monoclinic CuPd(HCO3)(NO3)3 [P21], (010) face | r2SCAN+U+rVV10 (remark: perhaps lowered by a distortion) | E_surf: 0.44 J/m²